DFT results

| compound | symmetry | method | largest Stoner factor |
|---|---|---|---|
| TaVB4 | P6/mmm | linear response in LDA | 0.72 |
| Sc3Se2S2 | C2/m | linear response in LDA | 0.32 |
| ZrMoGe | Pnma | linear response in LDA | 0.43 |
| Sc4ZrO | C2/c | linear response in LDA | 0.63 |
| Zr2TiN3 | Immm | linear response in LDA | 0.59 |